Simulation summary

rev-vdW-DF2 gives transfer of one I atom from adsorbed cyclo[CH(SiI)CHCHCHCH] to the surface, giving cyclo[CH(Si)CHCHCHCH]*, on the silicon-terminated (110) facet of Mo3Si a TS I···Si distance (bond cleavage) of 2.96 angstrom, a rigid-slab imaginary frequency at the first-order saddle point, given as a positive number of 78 cm^-1, a Bader charge on the adsorbate in the transition state (net) of -0.26 e and a ΔZPE‡ (forward) of 0.03 eV.

rev-vdW-DF2 gives the reaction cyclo[CH(SiI2)CHCHCHCH]* → cyclo[CH(SiI)CHCHCHCH]* + I* on Si-terminated TiSi(210) (axes b < c < a) a TS I···Si distance (bond cleavage) of 3.14 angstrom, a rigid-slab imaginary frequency at the first-order saddle point, given as a positive number of 35 cm^-1, a Bader charge on the adsorbate in the transition state (net) of -1.65 e and a ΔZPE‡ (forward) of -0.01 eV.